Task: estimate the SevenNet-l3i5 (machine-learned potential) result for Cd1 Ge1 In2 O6 in No. 146.
Answer: second-order elastic constant C44 42.83 GPa, Poisson's ratio from the Hill-averaged bulk and shear moduli 0.341, longitudinal wave velocity of the polycrystalline aggregate 5.639 km/s, aggregate shear-wave velocity VS 2.773 km/s and θD^el 399.2 K